Computed values

Formula & Functional & Remark & Thermodynamic threshold (T = 0 K) [eV] \\
\hline
the gas-phase ion-pair formation e⁻ + InMe(PH3) → InMe⁻ + PH3⁺ + e⁻ & B2GP-PLYP-D3(BJ)//ωB97X-D3(BJ) & not checked against measurements & 9.76 \\